DFT results

Calculations on a Hg atom occupying a Hf lattice site in monoclinic HfO$_{2}$ (space group #14) (charge -1, spin 1/2, about C1 symmetry, nucleus: Hg with 6 O at 2.12 to 2.40 Å, part of the defect, 2.21 Å from the atom with the most spin) with HSE06 (remark: the isotropic part lacks core polarization) yield a ¹⁹⁹Hg principal hyperfine constant A$_{1}$ (smallest in magnitude) of -1608 MHz, a middle principal ¹⁹⁹Hg hyperfine interaction constant by absolute value of -1676 MHz and a largest-magnitude principal value of the ¹⁹⁹Hg hyperfine tensor of -1991 MHz.